DFT results

* t-Hf0.5Zr0.5O2 (001) slab in vacuum (P42/nmc, 4 cation layers), indexed on a 3.6 × 3.6 × 5.2 Å cell, Hf and Zr in alternate planes, in-plane lattice relaxed, with areas as cut, bare: HSE06 on r2SCAN+rVV10 geometries (remark: not checked against measurements; the film left that phase as it relaxed, and what it became depends on the search) surface excess energy per unit area relative to the parent crystal, averaged over both sides 0.773 J/m^2, E_rel (reference: bulk monoclinic P21/c) 433.4 meV per cation, magnitude of the vacuum-level step across the film 0.00 eV
* oxygen vacancy near the a-Al2O3/a-SiO2 interface, a-SiO2 side, 5.9 Å from interface 1, site with 2 Si nearest neighbors, Fermi level at the valence band maximum of a-Al2O3, O2 molecule reference: HSE06 (remark: one site in one model; not checked against measurements) formation energy (q = 0) 6.36 eV
* clean Mo(110) surface, reaction MoO2Cl2 → MoO2Cl* + Cl* at a full inhibitor layer of butyl(dimethylamino)dimethylsilane (bound by SiMe2(nBu)(NMe2) → SiC8H20N* + ½ H2; 2.0 per nm²), A = 1.54 nm² per cell: rev-vdW-DF2//r2SCAN+rVV10 (remark: not checked against measurements; the inhibitors move aside, over an unknown barrier) reaction energy to the adsorbed products, relative to the separated reactants -3.82 eV
* tantalum arsenide (I41md, No. 109), substrate-free layer, 0.69 nm thick, parallel to the (100) plane, number of atomic layers: 4, T: 300 K, transport axis: [010]: PBEsol + non-self-consistent spin-orbit coupling on rescaled r2SCAN geometries (remark: not checked against measurements; very sensitive to the Fermi level) G_ball/W 1.73 G₀/nm, ballistic electrical conductance divided by cross-section area 0.196 ×10¹⁵ S/m², area-normalized ballistic conductance relative to bulk 5.93, bulk-normalized conductivity (CRTA, same τ as bulk) 3.07
* O segregant at the Ti-terminated Ir(111)/TiN(111) coincidence interface, area per solute 1.02 nm², supercell with 16:13 surface cells, rotation angle 13.9°, in-plane strains in TiN of 0.8% and 0.8%: PBEsol (remark: not checked against measurements; an idealized interface, with no sites tried inside the TiN) E_seg at the most favorable segregation site, relative to a substitutional site in bulk Ir (negative if bound) -3.25 eV
* Si-N cleavage reaction in the SiN_x wet etch by aqueous NH3 (model cluster Si(NH2)2F-NHSiH3), plus 3 explicit H2O, etchant conc. 1 M, proceeding associatively: ωB97M-V/SMD//B3LYP-D4 (remark: this method missed its lab check; the vibrations don't confirm a saddle) relative Gibbs energy of TS1 (Si-O bond forming and H transfer, 25 °C, separated reactants taken as zero) 47.3 kJ/mol
* [Bi(H2O)8]³⁺(aq), square antiprism, S = 0: B3LYP-D4/C-PCM with no outer waters shortest Bi–OH2 bond length 2.504 Å, d_max(Bi–OH2) 2.530 Å
* (2×1)-reconstructed Si(100) with one H on every dimer atom after H→Cl exchange of 1.7 per nm², reaction H(surface) + 1/2 Cl2(g) → Cl(surface) + 1/2 H2(g), surface area of 1.18 nm² per cell: RPBE//r2SCAN+rVV10 (remark: r2SCAN+rVV10 missed its lab check on metals) mean ΔE_rxn from zero up to this coverage -1.55 eV
* P substituting for Al at the Σ5 (210)[001] symmetric tilt grain boundary in L12 Al3Sc, 0.89 solute atoms per nm²: PBEsol (remark: not checked against measurements) segregation energy relative to the equivalent site in bulk Al3Sc (negative if bound), most stable site -0.88 eV
* bare Cu(111) surface, ordered monolayer of the thiol C4H10S (R-SH → RS* + ½ H2, R = butyl), grafting density 3.64 molecules/nm², 1 per simulation cell: rev-vdW-DF2 (remark: this kind of calculation missed its lab check; without the metal adatoms that real thiolates bind; such tilts were far too large) chain tilt θ_t away from the perpendicular to the surface 57 deg
* amorphous SiO2 with 4.1 OH per nm², N atom (in C8H25MoN4; bonded to H, 2 C and Mo) of reacted Mo(NMe2)4 (turned into C8H25MoN4 (with H from the slab, on O)), coverage 0.69 per nm²: r2SCAN ΔSCF on r2SCAN+rVV10 geometries (remark: its lab check passed, but had no case like this; one small patch, and a learned potential made the glass; the surface is metastable, as it has a lower form; other products may be lower) E_B(N 1s) (adsorbate-free surface E_vac = 0, calibrated to one experimental line) 404.91 eV
* o-hafnia (Pca21, No. 29), H interstitial, net magnetization 1 μB (q = 0), 0 μB (q = -1), metastable geometry for q = 0: HISS (remark: one charge is never the lowest (negative U)) mass-weighted structural difference ΔQ = (Σ m_i ΔR_i²)^½ between charge states 0 and -1 4.52 amu^½ Å, largest shift in atomic position between the relaxed 0 and -1 charge states 0.45 Å
* isolated neutral K–Re diatomic system, different orbitals for different spins, lowest state found: scalar-relativistic r2SCAN total spin squared ⟨S²⟩ at an interatomic distance of 0.3 Å 0.00, total spin squared ⟨S²⟩ at an interatomic distance of 0.35 Å 0.00, total spin squared ⟨S²⟩ at an interatomic distance of 0.4 Å 0.00, total spin squared ⟨S²⟩ at an interatomic distance of 0.45 Å 0.00, total spin squared ⟨S²⟩ at an interatomic distance of 0.5 Å 0.00, total spin squared ⟨S²⟩ at an interatomic distance of 0.6 Å 0.00
* pristine NiSi(010) in the Pnma setting with b as the smallest lattice parameter, surface Si atom (bonded to H, 4 Ni and Si; 0.2 Å above the adsorbate-free surface's top heavy atom) beside reacted HCl (split into Cl (on Si) and H (on Si)), coverage = 0.89/nm2: PBEsol ΔSCF on r2SCAN+rVV10 geometries (remark: its lab check passed, but had no case like this; the thin slab distorts; the surface is metastable, as it has a lower form; other products may be lower) Si 2p3/2 core-level binding energy relative to E_F (calibrated against one experimental peak) 99.33 eV, Si 2p3/2 relative binding energy (substrate line set to zero) -0.44 eV
* elementary step Al(N(CH3)2)2F* → Al(N(CH3)2)F* + N(CH3)2* on the Al termination of γ-TiAl(110): r2SCAN+rVV10//rev-vdW-DF2 (remark: this method puts whole depositions too far uphill; the slab's lower magnetic state isn't used) ΔE_rxn (species adsorbed separately) 0.42 eV
* fluorite-type CoSi2 (Fm-3m): r2SCAN+SOC (remark: not checked against measurements) ρλ at constant λ 9.35 ×10⁻¹⁶ Ω m²
* cobalt (P63/mmc, No. 194), [1-100]-oriented open step edge on the (0001) face, unreconstructed monolayer-high steps modeled by a (11-24) vicinal slab with 2.5 Å terraces, mean value for the two steps that alternate: PBEsol relaxation-induced lowering of the step energy E_step per repeat unit along the edge 58 meV, number of missing neighbors within 2.92 Å per step period, in excess of those of the terraces 4, translational period parallel to the ledge 4.25 Å, step height h 1.98 Å
* Si0.5Ge0.5(100)-(2×1):H (1 H per dimer atom), reaction Ge-H* + Ru(tmm)(CO)3 → Ge-Ru(CO)3(tmm·H)* (Ru(tmm)(CO)3 = tricarbonyl(trimethylenemethane)ruthenium), A = 1.22 nm² per cell: HSE06-D3(BJ)//r2SCAN+rVV10 (remark: not checked against measurements; one random arrangement of the alloy) reaction energy to the adsorbed products, relative to the separated reactants -1.32 eV
* Al-terminated RuAl(100) slab with one Ti atom substituted for Al in its uppermost atomic plane: r2SCAN+rVV10 on rescaled rev-vdW-DF2 geometries (remark: the same calculation in rev-vdW-DF2 missed its lab check on pure metals) ΔE_sub (Ti from Ti(s), Al to Al(s)) -0.18 eV, segregation energy ΔE_seg referenced to a like site 5.8 Å beneath the surface (negative values favour this site) 0.52 eV
* amorphous mixed oxide of indium, gallium and zinc in the atomic proportions 2:1:1, Ga atom (bonded to 4 O; 3.52 Å from the defect) at interstitial H (charge +1; as a hydroxyl; nearest metals Ga at 2.3 Å, In at 2.4 Å, Ga at 2.5 Å, Ga at 2.8 Å and In at 3.0 Å): HSE06 on r2SCAN geometries (remark: such values missed their lab check; a learned potential made the glass) ⁷¹Ga quadrupolar coupling constant C_Q -21.0 MHz
* gas-phase reaction Mo(iBu)Cl5 → MoCl5 + iBu: CCSD(T)//PBE0-D3(BJ) enthalpy of bond dissociation at 298 K 84.9 kJ/mol
* amorphous In-Ga oxide (In:Ga = 1:5), O atom (neighbours Ga at 1.98 Å (which has 4 O), Ga at 2.09 Å (4 O), In at 2.14 Å (6 O), In at 2.28 Å (5 O); 2.52 Å from the defect) at an O vacancy holding two H (charge 0; as two H on metals; the missing O was bonded to 1 In and 3 Ga; nearest metals Ga at 2.1 Å, Ga at 2.1 Å, In at 2.3 Å, Ga at 2.8 Å and In at 3.5 Å): r2SCAN (remark: not checked against measurements; a learned potential made the glass; with the core hole its sign may differ) initial-state oxygen 1s core-electron binding energy minus its mean value in the film without defects -0.11 eV, initial-state O 1s core-level binding energy shift relative to the same atom in the defect-free structure -0.51 eV
* glassy phosphosilicate network of composition Si32P4O74 with 0.125 P atoms per Si, one HCl molecule, at the bottleneck of one simulation cell, within a ring of 9 Si, 1 P and 10 O, centered 2.23 Å from the nearest atom of the unperturbed glass, shortest contact H···O 2.14 Å: transition-state theory on r2SCAN+rVV10 (remark: not checked against measurements; the glass is a bond-switching model; for the intact gas, which may also react with the glass; uncertain by an order of magnitude or more; a real film may be far more permeable) common logarithm of that cell's permeation coefficient in mol/(m s Pa) for a dilute gas at 200 °C -26.4, common logarithm of that cell's permeation coefficient in mol/(m s Pa) for a dilute gas at 400 °C -23.1, common logarithm of that cell's permeation coefficient in mol/(m s Pa) for a dilute gas at 900 °C -19.7
* amorphous Si2N2O with surface coverages of 1.7 nm⁻² for NH2, 3.4 nm⁻² for OH and 3.4 nm⁻² for NH, reaction O-H* + SiH3Me → O-SiH2Me* + H2 (SiH3Me = methylsilane), A = 1.18 nm² per cell: HSE06-D3(BJ)//r2SCAN+rVV10 (remark: r2SCAN+rVV10 missed its lab check on barriers; its edge-sharing tetrahedra may be unusually reactive; one patch of a glass that a learned potential made; the slab has a lower form) activation energy from the adsorbed state 1.38 eV, TS energy relative to separated reactants 0.91 eV
* amorphous BN (sp²-bonded) containing one interstitial Ca atom, q = 0 e, averaged over the simulation cells: r2SCAN+rVV10 on r2SCAN geometries (remark: not checked against measurements; the glass is a bond-switching model; the guest binds to a flaw of the glass in some cells; a lower path may be missing) barrier for 10 Å migration out of its deepest site 3.05 eV
* gaseous Al(OCH3)3: ωB97M-V//r2SCAN+rVV10 (remark: only r2SCAN+rVV10 has a lab check's verdict) energy of dimerization per dimer, negative for a bound dimer -2.81 eV
* cubic gallium arsenide, O–vacancy complex (O_As–v_Ga), charge 0, spin 1, about Cs symmetry, nucleus: As with 4 Ga at 2.45 to 2.49 Å, 6.77 Å from the atom with the most spin, mean of 2 alike: r2SCAN on HSE06 geometries ⁷⁵As NQCC 17.2 MHz, atomic spin population (Voronoi partitioning) 0.030 electrons
* transition-state structure for the Si(NH2)3(OSi(OCH3)2(CH2CH2CH3)) + CH3OH channel of the gas-phase Si(OCH3)3(CH2CH2CH3) + Si(OH)(NH2)3 reaction, singlet path; second reactant: a molecular model of a silanol on nitride; surface modeled: silicon nitride: ωB97X-D3(BJ) breaking silicon–oxygen bond distance 1.85 Å, bond order (Mayer) of the Si–O bond undergoing cleavage 0.72, breaking hydrogen–oxygen bond distance 1.28 Å, bond order (Mayer) of the H–O bond undergoing cleavage 0.35, bond-forming Si···O distance 1.89 Å, Mayer's bond order for the nascent silicon-oxygen bond 0.73
* gas-phase ion-pair formation e⁻ + SiMeBr3 → SiBr3⁻ + CH3⁺ + e⁻: PBE0-D3(BJ)//ωB97X-D3(BJ) (remark: not checked against measurements) E_th (thermochemical, 0 K) 10.70 eV
* the aqueous conversion of [Hf(C2H4NO2)(OH)5]²⁻ (pentagonal bipyramidal, singlet, ligand bound by 1 amine N and 1 carboxyl O) to [Hf(C2H4NO2)(OH)5]²⁻ (octahedral, singlet, ligand bound by 1 amine N), ligand, in any protonation state: glycinate: r2SCAN-D4/SMD//B3LYP-D4 with no outer waters (remark: not checked against measurements) ΔG° at 25 °C 7.4 kJ/mol
* isolated neutral Os–Au diatomic system, head-on impact, CM-frame energies, lowest electronic state obtained: scalar-relativistic CCSD(T) (remark: not checked against measurements; lacks spin-orbit coupling, which matters here) minimum internuclear distance at a collision energy of 10 eV 1.744 Å, minimum internuclear distance at a collision energy of 30 eV 1.520 Å, minimum internuclear distance at a collision energy of 100 eV 1.253 Å
* α-aluminum oxide (R-3c, No. 167), Ga substituting for Al, net charge 0 e: r2SCAN (remark: such values missed their lab check) initial-state E_B(defective) − E_B(pristine) for O 1s, averaged over 3 atoms 1.9 Å from the defect center 0.24 eV, initial-state E_B(defective) − E_B(pristine) for O 1s, averaged over 3 atoms 2.1 Å from the defect center 0.04 eV, initial-state E_B(defective) − E_B(pristine) for O 1s, averaged over 3 atoms 3.2 Å from the defect center 0.02 eV, initial-state E_B(defective) − E_B(pristine) for O 1s, averaged over 3 atoms 5.0 Å from the defect center 0.04 eV